DFT results

a-SiO₂ with a surface OH coverage of 4.1 per nm², reaction O-[C5H13O2Si]* + Mo(NtBu)2(NMe2)2 → O-Mo(NtBu)2(NMe2)* + [C5H13O2Si]NMe2 (Mo(NtBu)2(NMe2)2 = bis(tert-butylimido)bis(dimethylamido)molybdenum) at a full inhibitor layer of trimethoxy(propyl)silane (bound by Si(nPr)(OMe)3 + H* → SiC5H13O2* + CH4O; 2.8 per nm²), less one molecule per cell,, 1.45 nm² supercell | r2SCAN+rVV10 (remark: not checked against measurements; an unconfirmed saddle; one patch of a glass that a learned potential made; the slab has a lower form) | transition-state energy (relative to the separated reactants): 1.29 eV | activation barrier (from the adsorbed state): 2.27 eV
reaction Ru(acac)3(g) + 2 SiH3Cl(g) → RuSi(s) + 3 CH3CHO(g) + 2 CH3CCH(g) + SiCl2(g) + 3 CO(g) + 7/2 H2(g), acac: acetylacetonate | optB88-vdW//rev-vdW-DF2 (remark: this method missed its lab check, putting depositions too far uphill) | electronic reaction energy: 8.65 eV | reaction free energy with each gas at 1 bar (200 °C): 0.64 eV | reaction free energy with each gas at 1 bar (300 °C): -0.83 eV | reaction free energy with each gas at 1 bar (400 °C): -2.30 eV
NH₂/NH-terminated amorphous Si₃N₄ (4.3 NH₂/nm², 4.3 NH/nm²), reaction N-H* + Ru(C6H6)(chd) → N-Ru(C6H6)(chd·H)* (Ru(C6H6)(chd) = (benzene)(1,3-cyclohexadiene)ruthenium) at a full inhibitor layer of acetic acid (bound by AcOH + NH2* → C2H3O2* + NH3; 4.3 per nm²), less one molecule per cell,, 1.16 nm² supercell | HSE06-D3(BJ)//r2SCAN+rVV10 (remark: not checked against measurements; a spectator ligand has slipped on or left its metal; its edge-sharing tetrahedra may be unusually reactive; one patch of a glass that a learned potential made; the slab has a lower form) | transition-state energy (relative to the separated reactants): 1.40 eV | activation barrier (from the adsorbed state): 2.25 eV | shift of the transition-state energy by the inhibitor (inhibited less uninhibited surface, each at its best site): 0.45 eV | reaction energy (from the separated reactants to the adsorbed products): 0.45 eV
Y- and Ta-codoped o-HfO₂ (Pca2₁), Y at 6.25% and Ta at 6.25% of the cation sublattice, (001) film, -2% biaxial strain, Hf₂₈Y₂Ta₂O₆₄ SQS cell, single domain, axis 1 = long axis, axis 3 ∥ P (fluorite reference) | PBEsol (remark: not checked against measurements) | piezoelectric constant d33,f of a clamped film (along its normal): -1.88 pm/V
hydroxylated m-HfO₂(1̄11) slab with 2.3 singly coordinated and 2.3 bridge-bonded OH groups per nm² of surface, C atom (in C8H20HfN2; bonded to 2 H, N and C; one of 4 alike) of the adsorbed product of the step O-H* + O-Hf(NEt2)3* → (O)2Hf(NEt2)2* + HNEt2 (earlier: Hf(NEt2)4 binds at O-H and loses NEt2 as HNEt2), θ = 0.76 nm⁻² | r2SCAN ΔSCF on r2SCAN+rVV10 geometries (remark: not checked against measurements; the product may have lower forms) | core-level C 1s binding-energy shift (relative to C bonded to 2 H, N and C in gaseous Hf(NEt2)4): -0.50 eV | initial-state part of the C 1s shift (relative to C bonded to 2 H, N and C in gaseous Hf(NEt2)4): 0.39 eV | final-state (screening) part of the C 1s shift (relative to C bonded to 2 H, N and C in gaseous Hf(NEt2)4): -0.89 eV
t-phase Hf₀.₅Zr₀.₅O₂ (space group P42/nmc), εxx = εyy = -2% referred to the polar phase's (111) plane, this phase's own lowest-energy orientation, one SQS realization, Hf₁₆Zr₁₆O₆₄ | r2SCAN+rVV10 (remark: the tetragonal cell is distorted, and is tetragonal only on average) | effective coordination number of Hf: 6.3 | mean bond length of Hf: 2.122 Å | effective coordination number of Zr: 6.3 | mean bond length of Zr: 2.134 Å | effective coordination number of O: 3.2 | mean bond length of O: 2.131 Å
the reaction MoI4(g) + 2 HCHO(g) → Mo(s) + 2 CO(g) + 4 HI(g) | RPBE//rev-vdW-DF2 (remark: this method missed its lab check, putting depositions too far uphill) | electronic reaction energy: 1.83 eV | reaction free energy with each gas at 1 bar (200 °C): -0.44 eV | reaction free energy with each gas at 1 bar (300 °C): -0.82 eV | reaction free energy with each gas at 1 bar (400 °C): -1.20 eV
S at the Σ19 (331)[1-10] symmetric tilt grain boundary in fcc Cu, substituting for Cu 0.9 Å from the boundary plane, one solute atom per 1.11 nm² | r2SCAN (remark: this method missed its lab check) | segregation energy from a substitutional site in bulk Cu (negative if bound): -0.65 eV
monoclinic (P21/c) HfO₂ with Gd on 6.25% and Ce on 3.12% of cation sites and compensating vacancies on 1.56% of O sites, cell and ions relaxed to zero stress, single Hf₂₉Gd₂CeO₆₃ SQS cell | HSE06 | mean static permittivity (at fixed strain): 17.8 | lowest principal static permittivity (at fixed strain): 15.4 | middle principal static permittivity (at fixed strain): 18.4 | highest principal static permittivity (at fixed strain): 19.7
In₂O₃ (amorphous), O atom (bonded to 4 In at 2.07 to 2.21 Å), quenched sample no. 1, free of defects | HSE06 on r2SCAN geometries (remark: such values missed their lab check; a learned potential made the glass) | quadrupole coupling C_Q of ¹⁷O: -1.66 MHz
outward diffusion of H at the Al-terminated γ-TiAl(110) surface, indices of the four-atom cell, 1.5 H atoms/nm², from its most stable site up to 2.15 Å deep to that on the surface | RPBE on rescaled rev-vdW-DF2 geometries (remark: not checked against measurements) | overall barrier (without zero-point energy): 0.44 eV
a-InGaZnO (In:Ga:Zn = 1:2:1), O atom (neighbours Ga at 1.86 Å (which has 4 O), In at 2.16 Å (6 O), In at 2.17 Å (6 O)), non-defective cell, melt-quench realization 3, spectrum broadened by 1 eV, photon energies calibrated using the experimental ZnO peak | LAK with a full core hole on r2SCAN geometries (remark: such values missed their lab check; a learned potential made the glass) | onset of the O K-edge absorption (where the cross-section reaches 0.25 Mb): 532.08 eV | centroid of the O K-edge absorption (over 528 to 548 eV): 538.46 eV | peak energy of the O K-edge absorption (1st of 3 peaks): 534.9 eV | peak energy of the O K-edge absorption (2nd of 3 peaks): 538.7 eV | peak energy of the O K-edge absorption (3rd of 3 peaks): 545.1 eV
O₃(ads) on bare cubic-phase TaN(100), distorted, associative (non-dissociative) adsorption at 0.65 nm⁻² | r2SCAN+rVV10 (remark: the thin slab distorts; the surface is metastable, as it has a lower form; at best metastable, as a reacted form is lower in r2SCAN+rVV10) | net Bader charge on the adsorbate: -1.28 e | work function change on adsorption: 0.59 eV
isolated neutral Ar–Se diatomic system, CM-frame energies, classical scattering off the repulsive wall of the lowest electronic state found | scalar-relativistic MP2 (remark: not checked against measurements) | momentum-transfer cross section (at 100 eV): 3.92 Å² | momentum-transfer cross section (at 300 eV): 2.30 Å² | momentum-transfer cross section (at 1000 eV): 1.11 Å²
BPSG with an atomic ratio B:P:Si = 3:2:14 (modeled as Si₂₈B₆P₄O₇₅), reaction P=O + HF → P(F)-OH of one molecule with one P=O bond, at one 1.46 Å bond picked for a low transition state and for a low product, with the attacked P bonded to 4 O, and the double bond's O to 1 P | r2SCAN+rVV10 (remark: the glass is a bond-switching model) | zero-point correction to the energy of the molecule beside the bond before it reacts (relative to the free gas and the empty glass): 0.07 eV | zero-point correction to the reaction energy (from the free gas and the empty glass): 0.12 eV
acetylacetone dissociation (Hacac* → acac* + H*) on Pt(111), Hacac: acetylacetone (enol), acac: acetylacetonate | optB88-vdW//rev-vdW-DF2 (remark: the same calculation in rev-vdW-DF2 missed its lab check) | activation barrier from the adsorbed reactant: 0.60 eV | energy of the transition state relative to the gas-phase reactant: -0.62 eV